DFT results

B₄Mg (Pnma, no. 62) was studied in r2SCAN, where its electronic permittivity by r2SCAN equals 10.54.
a N₅OTi₆(101̄) slab (C2/m, no. 12) was studied in r2SCAN, where its surface energy equals 1.5 J/m2.
BeCdTe₂ (P4̄m2, no. 115) was studied in an independent-particle absorption spectrum (r²SCAN+rVV10, shifted to HSE06's gap), where its computed height of the onset of absorption above the band gap equals 0.20 eV, its birefringence at 589 nm equals 0.063 and its refractive index at 589 nm equals 2.91.
Within r²SCAN+rVV10, PoSr (Fm3̄m, no. 225) is found to have a bulk modulus of 33 GPa.
HfTa3C2 (P3m1) was studied in r2SCAN, where its formation energy equals -0.7 eV/atom.
Ge₂Ru₂Tm (I4/mmm, no. 139) was studied in phonons alone in r²SCAN, at 300 K, where its mean free path of electrons at 300 K in r2SCAN equals 6.7 nm.
CsHg₄Na₆ (P6̄m2, no. 187) was studied in r2SCAN, where its least plasma energy over polarisations equals 1.85 eV, its ratio of the second-greatest to the greatest of the three principal plasma energies equals 0.64, its share of sunlight that a flat surface absorbs equals 28 %, its transmittance of daylight through a film 10 nm thick equals 56 %, its plasmonic quality −ε1/ε2 at 350 nm equals 0.90 and its reflectance at 350 nm equals 40 %.
Mg2ZnTe3 (Cmc21) was studied in r2SCAN, where its volume equals 32 Å³/atom.
Within G0W0@r²SCAN, NbRu (P4/mmm) (start: r²SCAN) is found to have a lifetime of electrons at 2 eV by G0W0 of 3.3 fs, an inelastic mean free path of electrons at 2 eV by G0W0 of 2.1 nm, a lifetime of holes at 2 eV by G0W0 of 10.6 fs, an inelastic mean free path of holes at 2 eV by G0W0 of 5.7 nm and an inelastic mean free path of electrons at 5 eV by G0W0 of 1.1 nm.
Within HSE06, Al₂SnTe (I4̄2d, no. 122) is found to have a computed least direct gap of 1.71 eV.
Within r²SCAN+U, Ni2V4O9 (Cc) is found to have a shear modulus of 89 GPa and a Young's modulus of 234 GPa.
Mo₃Nb₆Ru (P2₁/m, no. 11) was studied in r²SCAN+rVV10, where its volume equals 17 Å³/atom.
The (105) surface of CsHg3Bi (I4mm) was studied in r²SCAN+rVV10, where its surface energy equals 0.4 J/m2.
Within r2SCAN, Ca₃O₆U (P2₁/c, no. 14) is found to have a bulk modulus of 113 GPa.
Within r2SCAN, Cu₅LaSc₄ (P4/mmm, no. 123) is found to have a volume of 18 Å³/atom.
Within r²SCAN+rVV10, Hg2CdTe3 (Imm2) is found to have a net magnetic moment of 0.0 μB/atom.
Within a model fitted to full electron-phonon transport (PBEsol, on bands fitted to HSE06's), AlIn₃O₆ (R3̄, no. 148) is found to have a best power factor with electrons, as a mean over directions, by a model fitted to full matrix elements of 5.3 μW/(cm K²).
Within r²SCAN+U, FeMg₃₀O₃₂Sn (P4/mmm, no. 123) is found to have a bulk modulus of 162 GPa.
Within HSE06, Al₂GaP₃ (P3m1, no. 156) (temperature: 300) is found to have a lattice thermal conductivity in its best direction at 300 K by the Boltzmann equation in HSE06 of 60.80 W/(m K), a mean lattice thermal conductivity with one isotope of each element at 300 K by the Boltzmann equation in HSE06 of 54.62 W/(m K), a share of the heat-carrying phonons' scattering that is by four-phonon collisions at 300 K by the Boltzmann equation in HSE06 of 6.2 %, a free path beyond which half of the heat is carried at 300 K by the Boltzmann equation in HSE06 of 265.2 nm, a lattice thermal conductivity along a at 300 K by the Boltzmann equation in HSE06 of 60.80 W/(m K) and a lattice thermal conductivity along b at 300 K by the Boltzmann equation in HSE06 of 60.80 W/(m K).
Within HSE06, O₆PdSrTe (P312, no. 149) is found to have a computed band gap of 3.5 eV.
Within r2SCAN, Mn6RhPt (P4/mmm) is found to have a chroma C* of 4, a lightness L* of 82, a redness a* of -1, a yellowness b* of 4, a least plasma energy over polarisations of 3.01 eV and a ratio of the second-greatest to the greatest of the three principal plasma energies of 0.69.
Within r²SCAN+U+rVV10, Mn₃O₁₂Se₄ (P1̄, no. 2) is found to have a formation energy of -1.3 eV/atom.
LiO₈Sb₃ (P2₁/c, no. 14) (temperature: 300) was studied in Boltzmann equation in r²SCAN, where its mean lattice thermal conductivity in r2SCAN at 300 K equals 8.08 W/(m K), its lattice thermal conductivity in its worst direction at 300 K by the Boltzmann equation in r2SCAN equals 6.89 W/(m K), its ratio of the best direction's lattice thermal conductivity to the worst's at 300 K by the Boltzmann equation in r2SCAN equals 1.43, its mean width of the phonons, as a share of their frequency, at 300 K by the Boltzmann equation in r2SCAN equals 1.27 % and its share of the lattice thermal conductivity that is tunnelling between modes at 300 K by the Boltzmann equation in r2SCAN equals 5.61 %.
an orthorhombic perovskite O₃RuSr(101) slab was studied in r2SCAN, where its surface energy equals 1.3 J/m2.